Computed values

A Zn atom (bonded to 5 O; 3.31 Å from the defect) at an O vacancy (charge +2; the missing O was bonded to 1 In, 1 Ga and 1 Zn; nearest metals Zn at 2.0 Å, Ga at 2.3 Å, In at 2.5 Å, Ga at 3.1 Å and Ga at 3.3 Å) in amorphous form of InGaZnO$_{4}$ was studied in LAK on r²SCAN geometries (remark: such values missed their lab check; a learned potential made the glass), where its zinc-67 quadrupolar coupling C_Q equals -22.0 MHz.